Mg2AsCl (P3m1) | PBE | lowest q = 0 optical phonon frequency ν_opt (minus sign if imaginary) 62.49 cm^-1
PtK₂C₂ (P3̄m1, no. 164) | PBE | lowest q = 0 optical phonon frequency ν_opt (minus sign if imaginary) 51.97 cm^-1